DD-RSH-CAM gives an indium-for-titanium substitution in vacancy-ordered double perovskite rubidium hexabromotitanate(IV) (sublattice concentration 1/4) (remark: doubtful) a net spin magnetic moment per cell of 1 μB. HSE06 hybrid DFT gives a hafnium-for-neptunium substitution in NpN (neptunium nitride) (Fm-3m) (sublattice concentration 1/16) a net spin magnetic moment per cell of 51.18 μB and a maximum local spin moment of 2.889 μB. DFT (PBEsol) gives a neutral chromium-on-palladium antisite defect in a sheet of CrPd₂O₆ (simulation box of 27 atoms) a net spin magnetic moment per cell of 8 μB and a maximum local spin moment of 1.778 μB. SOGGA predicts that a neutral Ga vacancy in YGa2AlN4 (Pmm2) (32-atom cell) has a net spin magnetic moment per cell of 3.001 μB and a maximum local spin moment of 0.472 μB. TM gives a lead-for-yttrium substitution in 3R-YCuO₂ (sublattice concentration 1/7) a net spin magnetic moment per cell of 1 μB and a maximum local spin moment of 0.118 μB. r²SCAN+D3(BJ) predicts that a neutral nitrogen-site vacancy (site 3 of 5) in CsSrN₉ (C2/c) (simulation box of 44 atoms) has a net spin magnetic moment per cell of 1 μB and a maximum local spin moment of 0.171 μB. OFR2 predicts that Mn substituting for Nb in NbAu2 (P6/mmm) (1 in 9) (remark: doubtful) has a net spin magnetic moment per cell of 4.25 μB. DFT-LDA gives a bismuth-for-sulfur substitution (site 2 of 6) in Mg₃Cd₄S₆Se (Cm) (sublattice concentration 1/12) a net spin magnetic moment per cell of 1 μB and a maximum local spin moment of 0.556 μB.